Simulation summary

At the r2SCAN meta-GGA level, MgAg2 in No. 63 shows a zz component of the Mg electric-field-gradient tensor in its principal axis system of 0.08 ×10²¹ V/m², an asymmetry parameter of the electric field gradient at Mg of 0.10, an unsigned quadrupole coupling constant (QCC) of Mg of 0.372 MHz, a highest NQR transition frequency for Mg of 0.111 MHz, a zz component of the Ag electric-field-gradient tensor in its principal axis system of -0.84 ×10²¹ V/m² and an asymmetry parameter of the electric field gradient at Ag of 0.94.
At the r2SCAN meta-GGA level, TiV6Mn2 in No. 12 shows a NN V–Mn separation of 2.43 angstrom and a NN Ti–Mn separation of 2.56 angstrom.
At the r2SCAN meta-GGA level, La3Ni3Si2 in Pnma shows a NN Ni–Si separation of 2.30 angstrom and a NN La–Ni separation of 2.67 angstrom.
According to r2SCAN meta-GGA, SrPdAl4 in Pmma has a CIE 1976 lightness of 82, a CIELAB a* of 1, a colour coordinate b* of -3 and a CIELAB chroma of 3.
According to r²SCAN+rVV10 shifted to the HSE06 gap, C4H18Cl3GdN6O8 in No. 15 has a n (E ∥ b, λ = 589 nm) of 1.57, a refractive index (589 nm, 4° from c) of 1.64 and a 589 nm index of refraction with vibration direction approximately normal to (100) of 1.68.
According to r²SCAN+rVV10, Pt2Bi2Te in No. 11 has a Pt 5d orbital occupancy per atom of 9.0, an occupied Pt 5d band center relative to the Fermi level of -3.36 eV, a Bi 6s orbital occupancy per atom of 1.9, an occupied Bi 6s band center relative to the Fermi level of -10.88 eV, a Bi 6p orbital occupancy per atom of 3.0 and an occupied Bi 6p band center relative to the Fermi level of -3.30 eV.
According to r2SCAN meta-GGA, Na5TcO4F2 in No. 38 has a m_e* along a of 3.5 m0, a m_e* along b of 5.8 m0 and a m_e* along c of 5.9 m0.
According to r²SCAN+U, CrUO4 in No. 60 has a Cr 3d orbital occupancy per atom of 4.1, a mean energy of the filled chromium 3d states measured from the valence band edge of -2.34 eV, a U 6d orbital occupancy per atom of 1.5, a mean energy of the filled uranium 6d states measured from the valence band edge of -4.42 eV, a U 5f orbital occupancy per atom of 2.5 and a mean energy of the filled uranium 5f states measured from the valence band edge of -1.74 eV.
According to r²SCAN+U+rVV10, Na2Ag2NiCl6 in No. 12 has a formation energy of -1.23 eV per atom.
According to r2SCAN meta-GGA, Ba(BrO3)2·H2O in No. 15 has a B/G ratio of 2.63, a longitudinal sound velocity of 3.66 km/s, a shear sound velocity of 1.84 km/s, an average speed of sound of 2.06 km/s, a θ_D of 252 K and a κ_L,min of 0.69 W/(m·K).
According to r²SCAN+rVV10, Ca3Cu2Br8 in No. 12 has a formation energy of -1.67 eV per atom.
At the r²SCAN+rVV10 level, C16H11NO2 in No. 2 shows a formation energy of -0.10 eV per atom.
At the r2SCAN meta-GGA level, C14 CaAl2 in No. 194 shows a smallest aluminum–aluminum separation d_min of 2.78 angstrom and a NN Ca–Al separation of 3.29 angstrom.
According to r2SCAN meta-GGA, ScMn2Ge2 in No. 139 has an imaginary part of the interband dielectric function at 0.5 eV of 44, an imaginary part of the interband dielectric function at 0.75 eV of 30, an imaginary part of the interband dielectric function at 1 eV of 25, an imaginary part of the interband dielectric function at 1.25 eV of 24, an imaginary part of the interband dielectric function at 1.5 eV of 23 and an imaginary part of the interband dielectric function at 2 eV of 17.
According to r2SCAN meta-GGA, CuPd2Te4 in No. 12 has an average Bader charge of Cu of 0.28 e, an average Bader charge of Pd of -0.15 e and an average Bader charge of Te of 0.00 e.
According to r2SCAN meta-GGA, LaPd2In3 in No. 191 has an imaginary part of the interband dielectric function at 0.5 eV of 15, an imaginary part of the interband dielectric function at 0.75 eV of 12, an imaginary part of the interband dielectric function at 1 eV of 14, an imaginary part of the interband dielectric function at 1.25 eV of 13, an imaginary part of the interband dielectric function at 1.5 eV of 21 and an imaginary part of the interband dielectric function at 2 eV of 11.
At the r²SCAN + SOC level, Na2Lu3(TeO3)4I3 in No. 13 shows a SOC-induced valence-band spin splitting of 0.00 meV, a k-linear spin-splitting coefficient of the valence band of 0.00 eV Å, a conduction-band spin splitting Δ_c of 0.00 meV and a spin-splitting parameter α of the conduction band of 0.00 eV Å.
At the r²SCAN+rVV10 level, PtInF6 in No. 12 (remark: elastically unstable) shows a C11 of 141 GPa, a C12 of 5.1 GPa, a C13 of 92.7 GPa, a C22 of 47.1 GPa, a C23 of 11.3 GPa and a C33 of 116 GPa.
At the r²SCAN+rVV10 level, NaBaInSe3 in No. 63 shows a NN In–Se separation of 2.54 angstrom, a NN Na–Se separation of 2.92 angstrom and a NN Ba–Se separation of 3.33 angstrom.
According to r2SCAN meta-GGA, La2Sc4Sn3O2 in No. 139 has an unsigned quadrupole coupling constant (QCC) of Sc of 10.9 MHz, a highest NQR transition frequency for Sc of 2.31 MHz, a zz component of the O electric-field-gradient tensor in its principal axis system of -1.21 ×10²¹ V/m², an asymmetry parameter of the electric field gradient at O of 0.00, an unsigned quadrupole coupling constant (QCC) of O of 0.749 MHz and a highest NQR transition frequency for O of 0.225 MHz.
According to r2SCAN meta-GGA, V5Cr4Pd in No. 123 has a B_0 of 136 GPa.
At the r2SCAN meta-GGA level, Sc5Ni2Ge in No. 140 shows a mean atoms-in-molecules (AIM) basin volume for Sc of 13.0 Å³, a mean atoms-in-molecules (AIM) basin volume for Ni of 24.6 Å³ and a mean atoms-in-molecules (AIM) basin volume for Ge of 33.6 Å³.
According to r2SCAN meta-GGA, Ir2Zn3Ga in C2/c has a Ga 4p orbital occupancy per atom of 2.5 and an occupied Ga 4p band center relative to the Fermi level of -3.92 eV.
At the r2SCAN meta-GGA level, the 99Ru Mössbauer parameters of La8RuSn2 in No. 12 shows a Ru isomer shift relative to Ru metal of 0.11 mm/s, a quadrupole coupling eQV_zz at the Ru site of 1.01 mm/s, a zz component of the Ru electric-field-gradient tensor in its principal axis system of 13.0 ×10²¹ V/m² and an asymmetry parameter of the electric field gradient at Ru of 0.98.
According to r²SCAN+U+rVV10, MnAu2Br6 in C2/c has a N(E_F) of 0.50 per eV per atom.
According to r2SCAN meta-GGA, Mg2AgAu3 in No. 12 has a resistivity–mean free path product along the worst axis of 15.5 ×10⁻¹⁶ Ω m².
According to r2SCAN meta-GGA, Y4ZrP5 in No. 139 has a N(E_F) of 0.18 per eV per atom.
According to r2SCAN meta-GGA, Ca6Mg2N in No. 225 has an imaginary part of the interband dielectric function at 3 eV of 4.7 and an imaginary part of the interband dielectric function at 5 eV of 3.0.
According to r²SCAN+U, CuFeAlO4 in P4122 has a μ_Cu of -0.63 μ_B and a μ_Fe of 3.96 μ_B.
At the r2SCAN meta-GGA level, SrSnF6 in No. 149 shows an electron density-of-states effective mass of 0.70 m0, an effective density of states for electrons at T = 300 K of 1.5e+19 per cm³, a gap to the next-higher conduction band of 4.07 eV and an energy separation between the two highest valence bands of 0.00 eV.
According to r2SCAN meta-GGA, Mg4PdBi in C2/c has a total DOS at the Fermi energy calculated with SOC of 0.31 per eV per atom.
At the r2SCAN meta-GGA level, Tb2Ru2O7 in No. 227 shows a B_0 of 212 GPa.